First-principles data

With DFT-LDA, we obtain for hexagonal WPF (P6̄m2) a density of states within about 0.2 eV of the Fermi energy of 0.915 states/eV per atom.

With DFT-LDA, we obtain for hexagonal HfWN₂ (P6̄m2) (+2.25% shear deformation between [0001] and [112̄0]) a density of states within about 0.2 eV of the Fermi energy of 0.197 states/eV per atom, an average v_F of 2.876 10⁵ m/s, an elastic strain energy of 3.719 meV per atom and a tangential stress of 4.918 GPa.

Calculations on cubic Pt₂CuAu (Fm3̄m) with GGA-PBEsol yield a density of states within about 0.2 eV of the Fermi energy of 0.907 states/eV per atom and an average v_F of 3.230 10⁵ m/s.

With SCAN, we obtain for W4Ag (I4/mmm) a density of states within about 0.2 eV of the Fermi energy of 0.827 states/eV per atom.